Calculated properties

[r2SCAN molecular dynamics] initially bare Si(100), with buckled dimers (p(2×2)), after adding 13.5 F per nm², one impact of a neutral 25 eV Ar atom, incident along the normal, aimed at a point 0.1 Å from the highest Si atom, on a line that passes 1.30 Å from F 0.8 Å above the top and 1.50 Å from F 0.6 Å above the top, slab at 0 K, at the moment of the greatest force on the projectile (remark: one trajectory, not a mean): force acting on the projectile = 38.9 eV/Å, projectile distance to the closest silicon atom = 1.56 Å, projectile depth below the topmost host atom (negative if above) = -1.46 Å, projectile KE = 5.39 eV
[r2SCAN molecular dynamics] bare Pt(111), one impact of a neutral 6.8 eV Xe atom, incident at 45° from the normal, on a line that passes 1.71 Å from Pt at the top and 0.47 Å from Pt at the top, slab at 0 K, at the moment of the greatest force on the projectile (remark: one trajectory, not a mean): force acting on the projectile = 8.6 eV/Å, projectile distance to the closest platinum atom = 2.24 Å, projectile depth below the topmost host atom (negative if above) = -2.02 Å, projectile KE = 4.30 eV